Computed values

## adsorbate-free TiN(100) paired with non-crystalline SiO$_{2}$ bearing 4.1 OH per square nanometre, initial uptake of MoCl5 after the inhibitor thiophene (100 Pa; a layer with a one-molecule gap in each cell wherever it stays), precursor at 10 Pa
transition-state theory on optB88-vdW//r2SCAN+rVV10 (no better than guessing on published processes) results
remark: r2SCAN+rVV10 missed its lab check on sticking probabilities; first steps on ideal surfaces, not a film's selectivity; one patch of a glass that a learned potential made; the slab has a lower form; this approach missed its lab check on selectivity; uptake on SiO2 may be too low; uptake on TiN(100) is rough
log10 of the uptake rate on TiN(100) over that on SiO2 (250 °C): 0.0
log10 of the uptake rate on TiN(100) over that on SiO2 (400 °C): 0.4
log10 of the uptake rate on TiN(100) over that on SiO2 (550 °C): 1.0